free-standing 2H-MoTe2 monolayer with La at the Mo site; hybrid DFT (HSE06); highest stable charge: 0.00 e; lowest stable charge: -2 e
Zn4SeS3 (P-43m), Ge on Zn's site, an ordered alloy; r2SCAN with HSE06 band edges; highest stable charge: 2 e; lowest stable charge: 0.00 e
cubic CdTe, rhenium-on-cadmium substitution; hybrid DFT (HSE06) (remark: a charge may not be stable; a further charge may be stable); highest stable charge: 2 e
Al7BN8 (Cm), platinum-on-aluminum substitution, an ordered alloy, on the 4b site with 4 N neighbours at a mean 1.90 Å; r2SCAN with HSE06 band edges (remark: a charge may not be stable); highest stable charge: 3 e
BiSbTe3 (P2/m), gold interstitial defect, an ordered alloy; hybrid DFT (HSE06) (remark: a lower state may be missing; a further charge may be stable; this method missed its lab check); highest stable charge: 1 e; lowest stable charge: 0.00 e
GaAlSb2 (P-4m2), Ge on Ga's site, an ordered alloy; hybrid DFT (HSE06) (remark: this method missed its lab check); highest stable charge: 1 e; lowest stable charge: 0.00 e
ordered Ga0.25Al0.75P (P-43m), silicon-on-gallium substitution, an ordered alloy; hybrid DFT (HSE06) (remark: this method missed its lab check); highest stable charge: 1 e; lowest stable charge: 0.00 e
MgZnO2 (Pmc21), B on Mg's site, an ordered alloy; hybrid DFT (HSE06) (remark: a further charge may be stable; this method missed its lab check); highest stable charge: 1 e; lowest stable charge: 0.00 e
ordered Ga0.75Al0.25P (P-43m), iridium-on-aluminum substitution, an ordered alloy; hybrid DFT (HSE06) (remark: a charge may not be stable); highest stable charge: 2 e; lowest stable charge: -2 e
ordered In0.25Al0.75As (P-43m), vanadium-on-indium substitution, an ordered alloy; DD-RSH-CAM (remark: this method missed its lab check); highest stable charge: 0.00 e; lowest stable charge: -1 e
WO3 (P21/c), bismuth-on-tungsten substitution; r2SCAN with HSE06 band edges (remark: a further charge may be stable; this method missed its lab check); highest stable charge: 3 e; lowest stable charge: -3 e
zincblende ZnS (F-43m), manganese interstitial defect; r2SCAN with HSE06 band edges (remark: a lower state may be missing); highest stable charge: 2 e; lowest stable charge: 0.00 e
YAG (Y3Al5O12) (Ia-3d), Pd on Al's site, on the 16a site with 6 O neighbours at a mean 1.92 Å; DD-RSH-CAM (remark: a further charge may be stable); highest stable charge: 1 e; lowest stable charge: -3 e
zincblende InSb, calcium-on-indium substitution; hybrid DFT (HSE06) (remark: a charge may not be stable; this method missed its lab check); highest stable charge: 0.00 e; lowest stable charge: -1 e
ZrO2 (Pca21), B on Zr's site; DD-RSH-CAM (remark: a further charge may be stable; this method missed its lab check); highest stable charge: 2 e
stibnite (Sb2S3), fluorine interstitial defect; r2SCAN+rVV10 with HSE06 band edges (remark: a lower state may be missing; the guest may have taken a host atom's site); highest stable charge: 5 e
rhombohedral LaAlO3 (R-3c), lead-on-aluminum substitution; DD-RSH-CAM (remark: this method missed its lab check); highest stable charge: 1 e; lowest stable charge: -1 e
rhombohedral MoS2, carbon interstitial defect; r2SCAN+rVV10 with HSE06 band edges (remark: a lower state may be missing); highest stable charge: 0.00 e; lowest stable charge: -2 e
2H-MoSe2, silver-on-molybdenum substitution; DD-RSH-CAM; highest stable charge: 1 e
ordered Ga0.125Al0.875N (Cm), potassium-on-aluminum substitution, an ordered alloy, on the 2a site with 4 N neighbours at a mean 1.90 Å; hybrid DFT (HSE06) (remark: a further charge may be stable); highest stable charge: 2 e
rhombohedral Bi2Te3 (R-3m), gold interstitial defect; r2SCAN+rVV10 with HSE06 band edges (remark: a charge may not be stable; a lower state may be missing; a further charge may be stable; this method missed its lab check); highest stable charge: 1 e; lowest stable charge: -1 e
Al4Sb3As (P-43m), Li on Al's site, an ordered alloy; DD-RSH-CAM (remark: a further charge may be stable); highest stable charge: 0.00 e; lowest stable charge: -2 e
monoclinic As2Se3, gold interstitial defect; hybrid DFT (HSE06) (remark: a lower state may be missing; a charge may not be stable; a further charge may be stable; this method missed its lab check); highest stable charge: 3 e
Al2SbAs (P-4m2), Se on Sb's site, an ordered alloy; r2SCAN+rVV10 with HSE06 band edges (remark: this method missed its lab check); highest stable charge: 1 e; lowest stable charge: 0.00 e
ordered inverse spinel Zn2SnO4 (P4122), palladium interstitial defect; DD-RSH-CAM (remark: a further charge may be stable; a lower state may be missing; this method missed its lab check); highest stable charge: 4 e; lowest stable charge: 0.00 e
galena (PbS) (Fm-3m), interstitial Li; DD-RSH-CAM (remark: a lower state may be missing; this method missed its lab check); highest stable charge: 1 e; lowest stable charge: 0.00 e
ordered Mg0.125Zn0.875Se (F-43m), lithium interstitial defect, an ordered alloy; DD-RSH-CAM (remark: a lower state may be missing; this method missed its lab check); highest stable charge: 1 e; lowest stable charge: 0.00 e
InAlP2 (P-4m2), Ru on In's site; hybrid DFT (HSE06); highest stable charge: 1 e
ordered Hf0.5Zr0.5O2 (P21), strontium-on-zirconium substitution, an ordered alloy; hybrid DFT (HSE06) (remark: the carriers may be the host's own; a charge may not be stable); highest stable charge: 2 e
ordered Mg0.5Zn0.5Se (P-4m2), gold-on-zinc substitution, an ordered alloy; hybrid DFT (HSE06); highest stable charge: 1 e; lowest stable charge: -1 e
Al8SbAs7 (F-43m), interstitial O, an ordered alloy; hybrid DFT (HSE06) (remark: a lower state may be missing; a charge may not be stable; a further charge may be stable; this method missed its lab check); highest stable charge: 1 e
ordered Ga0.875Al0.125As (F-43m), molybdenum interstitial defect, an ordered alloy; DD-RSH-CAM (remark: a lower state may be missing; a further charge may be stable; this method missed its lab check); highest stable charge: 2 e; lowest stable charge: 0.00 e